Computed values

GGA-PBEsol gives ordered Mg0.5Zn0.5Pb2Sn2Te5 (Pm, monoclinic) (remark: doubtful: the cell and its end members may not have kept one structure) a mixing enthalpy with respect to R3m MgPb2Sn2Te5 and R3m ZnPb2Sn2Te5 of 15.57 meV/atom.